hexagonal MnMoN$_2$ (space group P$\bar{6}$m2) (at 3 GPa) was studied in HSE06, where its largest spin moment on one atom equals 3.636 μB. IrPt2 (space group Immm) (+3% biaxial strain in the (001) plane) was studied in LDA, where its mean Fermi velocity equals 3.397 10⁵ m/s.